Simulation summary

Within r²SCAN, BaCa6Pd3O12 (C2) is found to have a mass per unit volume of 5.10 g/cm^3, an energy relative to competing phases of 41 meV per atom and a cohesive energy per atom of 5.03 eV atom⁻¹. SrGa2P2 (P63/mmc) was studied in r²SCAN, where its mass per unit volume equals 4.29 g/cm^3, its energy relative to competing phases equals 12 meV per atom and its cohesive energy per atom equals 3.64 eV atom⁻¹. Within r²SCAN, Na7Sr8Mg9 (P-3m1) is found to have a mass per unit volume of 2.09 g/cm^3, an energy relative to competing phases of 24 meV per atom, a cohesive energy per atom of 1.59 eV atom⁻¹ and a D(EF) of 0.65 per eV per atom. Within GGA-PBEsol, RaPo (Pm-3m) is found to have a mass per unit volume of 8.72 g/cm^3 and an energy relative to competing phases of 78 meV per atom. When NaBO2 (hexagonal, R-3c) is measured, the density is 2.464 g/cm³. Within r²SCAN, NaBO2 (R-3c) is found to have a mass per unit volume of 1.57 g/cm^3, an energy relative to competing phases of 98 meV per atom and a cohesive energy per atom of 5.57 eV atom⁻¹. Experimentally, HgS (phase not stated) has a density of 8.1 g/cm³ (given as specific gravity) and a cohesive energy of 398.3 kJ/mol (298 K). HgS (C2/c) was studied in r2SCAN+rVV10, where its mass per unit volume equals 8.09 g/cm^3, its energy relative to competing phases equals 11 meV per atom and its cohesive energy per atom equals 2.14 eV atom⁻¹. Within r2SCAN+rVV10, NdAsSe (Imm2) is found to have a mass per unit volume of 6.84 g/cm^3 and an energy relative to competing phases of 13 meV per atom. Within r²SCAN, LaAuO2 (R-3m) is found to have a mass per unit volume of 7.88 g/cm^3, an energy relative to competing phases of 62 meV per atom and a cohesive energy per atom of 5.63 eV atom⁻¹. Within r²SCAN, HfZrTa2O9 (Pm) is found to have a mass per unit volume of 7.08 g/cm^3, an energy relative to competing phases of 33 meV per atom and a cohesive energy per atom of 7.49 eV atom⁻¹. Within r²SCAN, SrLa3Mn4Sn4 (P4/nmm) is found to have a mass per unit volume of 6.18 g/cm^3, an energy relative to competing phases of 17 meV per atom, a cohesive energy per atom of 3.87 eV atom⁻¹ and a D(EF) of 0.11 per eV per atom. Ni3GaB (Pm-3m) was studied in r²SCAN, where its mass per unit volume equals 7.89 g/cm^3, its energy relative to competing phases equals 164 meV per atom, its cohesive energy per atom equals 4.78 eV atom⁻¹ and its D(EF) equals 0.48 per eV per atom. Within r2SCAN+U, Zn2BeFeSi2O8 (R3) is found to have a mass per unit volume of 3.92 g/cm^3 and an energy relative to competing phases of 17 meV per atom. Within r²SCAN, HfTaCN (R-3m) is found to have a mass per unit volume of 14.02 g/cm^3, a cohesive energy per atom of 7.88 eV atom⁻¹ and a D(EF) of 0.33 per eV per atom. As measured, MoTe2 (hexagonal, P63/mmc) has a density of 7.7 g/cm³ (298 K). Within vdW-DF-cx, 1T-MoTe2 (P-3m1) is found to have a mass per unit volume of 7.82 g/cm^3, an energy relative to competing phases of 174 meV per atom and a D(EF) of 0.35 per eV per atom. Within HSE, Zr2N2Te (P-3m1) is found to have a mass per unit volume of 6.79 g/cm^3 and an energy relative to competing phases of 8 meV per atom. CsMgGaTe3 (Cmcm) was studied in optB86b-vdW, where its mass per unit volume equals 4.87 g/cm^3. Ta2V4O9 (P-3c1) was studied in r2SCAN+U, where its mass per unit volume equals 7.03 g/cm^3 and its energy relative to competing phases equals -9 meV per atom. CsNdCuTe3 (P2_1/m) was studied in optB86b-vdW, where its mass per unit volume equals 5.50 g/cm^3, its energy relative to competing phases equals 72 meV per atom and its D(EF) equals 0.52 per eV per atom. Within r²SCAN, BaPbLa2Ga2O8 (P-1) is found to have a mass per unit volume of 6.89 g/cm^3, an energy relative to competing phases of 53 meV per atom and a cohesive energy per atom of 5.62 eV atom⁻¹. Within r²SCAN, Co3Al3Si4 (Im-3m) is found to have a mass per unit volume of 4.73 g/cm^3, an energy relative to competing phases of 41 meV per atom, a cohesive energy per atom of 4.71 eV atom⁻¹ and a D(EF) of 0.27 per eV per atom. ZnSn2Cl6 (P-1) was studied in r²SCAN, where its mass per unit volume equals 3.38 g/cm^3, its energy relative to competing phases equals 6 meV per atom and its cohesive energy per atom equals 2.97 eV atom⁻¹. Within r2SCAN+rVV10, SnPo (Fm-3m) is found to have a mass per unit volume of 8.07 g/cm^3, an energy relative to competing phases of -36 meV per atom, a cohesive energy per atom of 3.10 eV atom⁻¹ and a D(EF) of 0.01 per eV per atom. Within r²SCAN, ZnB4S7 (C2) is found to have a mass per unit volume of 3.08 g/cm^3, an energy relative to competing phases of 102 meV per atom and a cohesive energy per atom of 4.39 eV atom⁻¹. CuBe3AlO5 (P6_3mc) was studied in r²SCAN, where its mass per unit volume equals 4.10 g/cm^3, its energy relative to competing phases equals 5 meV per atom and its cohesive energy per atom equals 6.01 eV atom⁻¹.